Computed values

PdSe2 [Pa-3] by r²SCAN => B_0 91 GPa
hexagonal bismuth scandium nitride (BiSc4N3) [P6_3/mmc] by r²SCAN => B_0 143 GPa
triclinic GaPO3Se [P1] by r²SCAN => B_0 29 GPa
rhombohedral yttrium vanadium oxide (Y3VO6) [R-3] by r²SCAN+U => B_0 159 GPa